DFT results

According to DD-PBE0 on HSE06 geometries, a defect pair of nitrogen on the oxygen site and zinc on the indium site in bixbyite In2O3 (charge -1, spin 1/2, on the In site with 6 O at a mean 2.19 Å, about C1 symmetry, nucleus: Zn with 5 O at 2.01 to 2.22 Å, part of the defect, 2.63 Å from the atom with the most spin) (remark: the isotropic part lacks core polarization) has an isotropic ⁶⁷Zn hyperfine coupling a of -13.0 MHz and an axial ⁶⁷Zn hyperfine coupling b (A∥ = a + 2b) of 1.85 MHz.
At the PBEsol on HSE06 geometries level, Ge on Ga's site next to Zn on Ga's site in beta-Ga2O3 in C2/m (charge +1, spin 1/2, on the Ga site with 4 O at a mean 1.84 Å and the Ga site with 4 O at a mean 1.84 Å, about C1 symmetry, nucleus: Zn with 4 O at 1.87 to 2.01 Å, part of the defect, 2.01 Å from the atom with the most spin) (remark: the isotropic part lacks core polarization) shows an isotropic ⁶⁷Zn hyperfine coupling a of -11.4 MHz and an axial ⁶⁷Zn hyperfine coupling b (A∥ = a + 2b) of -2.38 MHz.
At the r2SCAN on HSE06 geometries level, a defect pair of silver on the zinc site and a lithium interstitial in wurtzite ZnO (charge +1, spin 1/2, about Cs symmetry, nucleus: Zn with 4 O at 1.94 to 2.03 Å, 2.79 Å from the atom with the most spin) (remark: the isotropic part lacks core polarization) shows an isotropic ⁶⁷Zn hyperfine coupling a of -10.2 MHz and an axial ⁶⁷Zn hyperfine coupling b (A∥ = a + 2b) of -1.65 MHz.
At the r2SCAN on HSE06 geometries level, a defect pair of zinc on the gallium site and zinc on the gallium site in hexagonal GaN (charge -1, spin 1/2, about Cs symmetry, nucleus: Zn with 4 N at 1.99 to 2.06 Å, part of the defect, 2.06 Å from the atom with the most spin, mean of 2 alike) (remark: the isotropic part lacks core polarization) shows an isotropic ⁶⁷Zn hyperfine coupling a of -32.5 MHz and an axial ⁶⁷Zn hyperfine coupling b (A∥ = a + 2b) of 5.55 MHz.